Computed values

## zircon-type hafnium orthosilicate, pair made of an oxygen monovacancy and a lanthanum substitutional on hafnium (V_O–La_Hf), charge -2, spin 1/2, about Cs symmetry, nucleus: Hf with 7 O at 2.10 to 2.28 Å, with the most spin
HSE06 results
remark: hardly checked against measurements for such a metal; the orbital term is left out, and may be large; the isotropic part lacks core polarization
isotropic ¹⁷⁷Hf hyperfine coupling a: 167 MHz
axial ¹⁷⁷Hf hyperfine coupling b (A∥ = a + 2b): 13.8 MHz

## HZO (HfZrO4) [Pc], pair made of an oxygen monovacancy and a silicon substitutional on hafnium (V_O–Si_Hf), polar orthorhombic phase, Hf and Zr in alternate (001) planes, charge -1, spin 1/2, on the O site with 2 Hf and 1 Zr at a mean 2.11 Å, about C1 symmetry, nucleus: Hf with 6 O at 2.01 to 2.28 Å, 3.29 Å from the atom with the most spin
PBEsol on HSE06 geometries results
remark: the isotropic part lacks core polarization
isotropic ¹⁷⁷Hf hyperfine coupling a: 22.5 MHz
axial ¹⁷⁷Hf hyperfine coupling b (A∥ = a + 2b): 2.74 MHz

## monoclinic hafnia, pair made of an indium substitutional on hafnium and an aluminum substitutional on hafnium (In_Hf–Al_Hf), charge -1, spin 1/2, about C1 symmetry, nucleus: Hf with 7 O at 2.03 to 2.28 Å, 3.68 Å from the atom with the most spin
DD-PBE0 on HSE06 geometries results
remark: this charge is never the stable one; the isotropic part lacks core polarization
isotropic ¹⁷⁷Hf hyperfine coupling a: -3.65 MHz
axial ¹⁷⁷Hf hyperfine coupling b (A∥ = a + 2b): 0.97 MHz

## A-type lanthana, pair made of the oxygen self-interstitial and a hafnium substitutional on lanthanum (O_i–Hf_La), charge +2, spin 1/2, about C1 symmetry, nucleus: Hf with 6 O at 2.05 to 2.27 Å, part of the defect, 3.2 Å from the atom with the most spin
r2SCAN on HSE06 geometries results
remark: the isotropic part lacks core polarization
isotropic ¹⁷⁷Hf hyperfine coupling a: -10.2 MHz
axial ¹⁷⁷Hf hyperfine coupling b (A∥ = a + 2b): -0.29 MHz